Simulation summary

Pb2Y2O7 (space group Fd-3m) was studied in r2SCAN shifted to the HSE06 gap, where its direct absorption at 589 nm equals 0.00 per μm and its efficiency of an ideal solar cell 0.5 μm thick by direct absorption equals 2.7 %.

Ra2CmRuO6 (space group Fm-3m) was studied in r2SCAN shifted to the HSE06 gap, where its direct absorption at 589 nm equals 17 per μm and its efficiency of an ideal solar cell 0.5 μm thick by direct absorption equals 23.7 %.

Within r2SCAN shifted to the HSE06 gap, MgAgP (space group F-43m) is found to have a direct absorption at 589 nm of 11 per μm and an efficiency of an ideal solar cell 0.5 μm thick by direct absorption of 23.3 %.

Within r2SCAN+rVV10 shifted to the HSE06 gap, thallium silver titanium telluride (TlAg3TiTe4) (space group P-43m) is found to have a direct absorption at 589 nm of 0.00 per μm and an efficiency of an ideal solar cell 0.5 μm thick by direct absorption of 15.3 %.

intermetallic TiAuAl (space group F-43m) was studied in r2SCAN shifted to the HSE06 gap, where its direct absorption at 589 nm equals 98 per μm and its efficiency of an ideal solar cell 0.5 μm thick by direct absorption equals 26.6 %.

Ho2MgSe4 spinel was studied in r2SCAN+rVV10 shifted to the HSE06 gap, where its direct absorption at 589 nm equals 0.00 per μm and its efficiency of an ideal solar cell 0.5 μm thick by direct absorption equals 4.7 %.

ZnCr2Se2S2 (space group F-43m) was studied in r2SCAN shifted to the HSE06 gap, where its direct absorption at 589 nm equals 0.32 per μm and its efficiency of an ideal solar cell 0.5 μm thick by direct absorption equals 17.2 %.

rubidium technetium bromide (Rb2TcBr6) (space group Fm-3m) was studied in r2SCAN+rVV10 shifted to the HSE06 gap, where its direct absorption at 589 nm equals 0.00 per μm and its efficiency of an ideal solar cell 0.5 μm thick by direct absorption equals 6.1 %.

Within r2SCAN+rVV10 shifted to the HSE06 gap, RbAg3TiSe4 (space group P-43m) is found to have a direct absorption at 589 nm of 0.00 per μm and an efficiency of an ideal solar cell 0.5 μm thick by direct absorption of 4.5 %.

actinium cobalt manganese oxide (Ac2CoMnO6) (space group Fm-3m) was studied in r2SCAN+U shifted to the HSE06 gap, where its direct absorption at 589 nm equals 0.00 per μm and its efficiency of an ideal solar cell 0.5 μm thick by direct absorption equals 3.1 %.

half-Heusler LiMgBi (space group F-43m) was studied in r2SCAN+rVV10 shifted to the HSE06 gap, where its direct absorption at 589 nm equals 7.0 per μm and its efficiency of an ideal solar cell 0.5 μm thick by direct absorption equals 30.0 %.

Within r2SCAN shifted to the HSE06 gap + spin-orbit coupling, BaPo (space group Fm-3m) is found to have a direct absorption at 589 nm of 6.2 per μm and an efficiency of an ideal solar cell 0.5 μm thick by direct absorption of 16.4 %.